InGaZnO₄ (amorphous, low density, 5.53 g/cm³), Ga atom (neighbours O at 1.86, 1.87, 1.90, 1.95 and 2.17 Å; nearest metal In at 3.04 Å; 2.59 Å from the defect) at interstitial H (charge +1; as a hydroxyl; nearest metals Ga at 2.4 Å, Ga at 2.6 Å, Zn at 2.6 Å, Zn at 2.9 Å and Ga at 3.0 Å) by r2SCAN meta-GGA (remark: such values missed their lab check; a learned potential made the glass) => ⁷¹Ga quadrupolar coupling constant C_Q 29.0 MHz, asymmetry parameter η of the electric field gradient tensor 0.07